{"compound": "WMoCl6", "space_group": "No. 225", "method": "r2SCAN+rVV10", "mean atomic volume [Å³/atom]": 28}